First-principles data

Compound; Symmetry; System; Functional; Remark; Result
wurtzite GaN; P63mc; W on Ga's site, net spin 0 μB at charge +3 and 1 μB at charge +2; HSE06 + one-dimensional multiphonon theory; "other routes probably dominate; the repulsion is overstated; such values missed their lab check badly, and real capture can be far faster"; "direct multiphonon capture cross-section at 300 K (hole capture at charge +2) 1.8e-23 cm²; direct multiphonon capture cross-section at 450 K (hole capture at charge +2) 1.6e-22 cm²; direct multiphonon capture coefficient at 300 K (hole capture at charge +2) 1.8e-16 cm³/s; activation energy of the capture cross-section near 300 K (hole capture at charge +2) 0.14 eV"
hydrogenated a-C containing 36 atom % H (C96H54 supercell); -; one CH4 molecule, at the diffusion bottleneck of one model cell, within a ring of 17 carbon atoms, centred 1.57 Å from the nearest atom of the undistorted glass, with a closest contact of 1.51 Å between H and H; r2SCAN on r2SCAN+rVV10 geometries; "not checked against measurements; the glass is a bond-switching model; a lower path may be missing"; "barrier to permeation (highest point of the easiest path through the glass, relative to the free gas) 3.21 eV; barrier to diffusion (highest point of the easiest path through the glass, relative to the lowest site) 2.89 eV"
(101)-oriented alpha-cristobalite SiO2 with 4.9 Q3 Si-OH surface sites per nm²; -; band of the O-H stretch of hydrogen-bonded OH bonded to Hf and Si (one mode per cell) at the reacting site before the step O-HfCl3* + NH3 → O-HfCl2(NH2)* + HCl (earlier: HfCl4 binds at O-H and loses Cl as HCl), A_cell = 1.6 nm²; rev-vdW-DF2; -; mean length of the stretching bonds 0.990 Å
the aqueous cleavage of the Zr-O bond of Zr(OH)3-OZr(OH)3 (a cluster model of ZrO2) by NH2OH (by its O); -; 3 further explicit waters, etchant at 1 mol/L, direct path with no adduct; B3LYP-D4/C-PCM; "this method missed its lab check; the metal has fewer neighbors than in many solids, so may react far more easily than its film; the metal may hold too few waters; ωB97M-V's barriers on metals are below measured ones; forms with a further bridge, which can be much lower, were left out"; Gibbs energy rise at 25 °C (between the two points that set ωB97M-V's barrier) 50.5 kJ/mol
sodium substituting for lead at the 180-degree domain wall on (100) in tetragonal PbTiO3; -; pseudomorphic to SrTiO3, q = -1, defect coordinates (0, 0, 0) referred to the non-polar parent structure, defect coverage of one per 65 Å² of wall, planar wall displacement; PBEsol on r2SCAN+rVV10 geometries; "not checked against measurements; uncorrected for its images' field, which can attract the wall"; "barrier for the wall to step through the defect (easier direction) 0.268 eV; barrier for the wall to step through the defect (harder direction) 0.358 eV; highest overall climb for the wall to pass the defect (easier direction) 0.420 eV; highest overall climb for the wall to pass the defect (harder direction) 0.420 eV"
gas-phase reaction Al(dmap)I2 → Al(CH3N(CH2)CH2CH(CH3)O)I + HI; -; dmap: 1-dimethylamino-2-propoxide; transition-state theory on ωB97M(2)//PBE0-D3(BJ) with Lindemann falloff; "the same calculation in ωB97M-V missed its lab check on main-group rates; the saddle lies below the separated products; a bond opens before this saddle, over an unknown barrier"; log10 of an upper bound on the rate constant in s⁻¹ (300 °C, in 100 Pa of N2) -12.7
CH3CH2CHCH2 adsorbate on PtSi(011) with Si termination, indexed with axes b < a < c; -; -; rev-vdW-DF2; -; "zero-point energy change on adsorption 0.04 eV; net Bader charge on the adsorbate -1.11 e; work function change on adsorption (one adsorbate per 1.58 nm²) -0.39 eV; highest harmonic wavenumber of the adsorbate 3004 cm-1"
NiAl; Pm-3m; Mg on Ni's site; optB86b-vdW on r2SCAN geometries; not checked against measurements; solution energy (against bulk Mg and bulk Ni) 2.08 eV
third transition state in the aqueous cleavage of the Si-Si bond of Si(OSiH3)2(SiH3)-SiH3 (a cluster model of silicon under its native oxide) by HF2⁻; -; "3 further explicit waters, etchant at 1 mol/L, associative path; at this point: 2 H transfers"; B3LYP-D4/C-PCM; -; "Si-Si distance (bond to the leaving group) 4.093 Å; magnitude of the imaginary frequency 293 cm-1"
amorphous HfO2 with 6.7 OH per nm²; -; reaction O-H* + Ru(EtCp)(NC4H4) → O-Ru(EtCp)* + pyrrole (Ru(EtCp)(NC4H4) = (ethylcyclopentadienyl)(pyrrolyl)ruthenium), 1.19 nm² cell; rev-vdW-DF2//r2SCAN+rVV10; "r2SCAN+rVV10 missed its lab check on barriers; one patch of a glass that a learned potential made"; "activation barrier (from the adsorbed state) 1.56 eV; transition-state energy (relative to the separated reactants) -0.05 eV"
biaxially strained (+1.5%) clean Si(001)-(2×1); -; "reaction In (second layer) + Si (top layer) → In (top layer) + Si (second layer) (direct exchange between the top two layers; the two bonded atoms swap places directly, with no adatom or vacancy to help), lateral cell area of 2.44 nm²"; transition-state theory on RPBE//r2SCAN+rVV10; not checked against measurements; "log10 of the rate constant of crossing the barrier in s⁻¹ (400 °C) 6.9; log10 of the rate constant of crossing the barrier in s⁻¹ (600 °C) 8.4; log10 of the rate constant of crossing the barrier in s⁻¹ (800 °C) 9.3; log10 of the rate constant of crossing the barrier in s⁻¹ (1000 °C) 10.0"
HgPdLa; P-62m; geometry optimized at the r²SCAN level; r²SCAN; -; mean Fermi velocity 4.24 ×10⁵ m/s
the gas-phase dissociative ionization e⁻ + SnO2 → SnO⁺ + O + 2 e⁻; -; -; CCSD(T)//ωB97X-D3(BJ); "not checked against measurements; a large triples correction"; thermochemical threshold energy at 0 K 12.22 eV
methylated silica glass (SiCOH) with equal numbers of methyl groups and Si atoms (simulation cell Si22C22O33H66); -; one NH3 molecule, single-cell bottleneck, center-to-nearest-atom distance 2.1 Å in the pristine glass, closest gas–glass approach 2.14 Å between H and H; r2SCAN on r2SCAN+rVV10 geometries; "not checked against measurements; the glass is a bond-switching model; the gas only turns or shifts at the saddle; one of the path's saddles is unconfirmed, so the barrier may be too low; a lower path may be missing"; "barrier to permeation (highest point of the easiest path through the glass, relative to the free gas) 0.16 eV; barrier to diffusion (highest point of the easiest path through the glass, relative to the lowest site) 0.38 eV"
an extra Mg atom in fluorosilicate glass (SiOF) with 7% F; -; Fermi level at mid-gap; HSE06 on r2SCAN geometries; "not checked against measurements; the glass is a bond-switching model"; most stable charge state 2 e
H_i defect in amorphous In-Ga-Zn oxide, cation ratio In:Ga:Zn = 5:1:6; -; model 1 (162 atoms/cell); HISS; "a learned potential made the glass; not checked against measurements"; transition level below conduction band (+1/-1, between each charge's most stable site, counting only the hydride at -1) -0.80 eV
amorphous phase of In-Ga-Zn-O with 3:1:2 cation stoichiometry; -; "Ga atom (bonded to 4 O; 3.91 Å from the defect) at an O vacancy holding one H (charge +1; as H on metal; the missing O was bonded to 3 In; nearest metals In at 2.0 Å, In at 2.0 Å, In at 2.2 Å, Ga at 3.5 Å and Zn at 3.7 Å)"; HSE06 on r2SCAN geometries; "such values missed their lab check; a learned potential made the glass"; quadrupole coupling C_Q of ⁷¹Ga -17.6 MHz
monoclinic (P21/c) Hf0.5Zr0.5O2 with Sc on 3.12% of the cation sites and Ta on 3.12% of the cation sites; -; stress-free, one quasi-random Hf15Zr15ScTaO64 cell; PBEsol; not checked against measurements; computed band gap (counting any defect levels) 3.56 eV
tungsten (W); Im-3m; Te substituting for W at the unstable stacking fault for 1/2[1-11] slip on (110); PBEsol on r2SCAN geometries; not checked against measurements; segregation energy (on the site nearest the fault plane, negative if bound) -1.285 eV
wurtzite AlN containing 8.33 at.% scandium relative to total cations; -; (0001)-oriented film at +2% biaxial strain, single Al44Sc4N48 special quasirandom structure, lowest unconstrained polarization-switching path found for 48 formula units; r²SCAN; not checked against measurements; switching barrier 72.8 meV per formula unit
gas-phase reaction ZrCl4 → ZrCl3 + Cl; -; -; a collision-limit estimate on PBE0-D3(BJ); not checked against measurements; "log10 of an upper bound on the high-pressure rate constant in s⁻¹ (200 °C) -34.9; log10 of an upper bound on the high-pressure rate constant in s⁻¹ (300 °C) -25.8; log10 of an upper bound on the high-pressure rate constant in s⁻¹ (400 °C) -19.4"
SiH3Br* → SiH2Br* + H* on the Si-terminated C54-TiSi2(111) surface; -; -; rev-vdW-DF2; "this method missed its lab check; the saddle is mainly another motion than the bond's breaking"; energy of the transition state relative to the gas-phase reactant -0.29 eV
reaction [SiO2(OH)2]²⁻ + HF ⇌ [SiO2F(OH)]²⁻ + H2O in aqueous solution; -; -; ωB97M-V/SMD//B3LYP-D4 with 12 explicit outer waters plus a DLPNO-CCSD(T) correction found without them; not checked against measurements, and ωB97M-V/SMD's mean absolute error on binding constants is 1.8 log units; log10 of the equilibrium constant at 25 °C 4.9
[Zn(C6H5O)(H2O)5]+ in water; -; "octahedral, singlet, ligand bound by 1 phenolic O; ligand, in any protonation state: phenolate"; B3LYP-D4/C-PCM with no outer waters; -; highest harmonic wavenumber 3829 cm-1